{"formula": "h-BN", "case": "Be–Be complex (Be_B–Be_B), at the measured lattice, charge +1, spin 3/2, about C1 symmetry, nucleus: B with 3 N at 1.42 to 1.45 Å, 3.12 Å from the atom with the most spin", "xc": "DD-PBE0 on HSE06 geometries", "isotropic ¹¹B hyperfine coupling a [MHz]": -8.96, "axial ¹¹B hyperfine coupling b (A∥ = a + 2b) [MHz]": -1.56, "quadrupole coupling eQVzz/h of ¹¹B [MHz]": 3.68, "net spin on the atom (in its Voronoi cell) [electrons]": -0.029}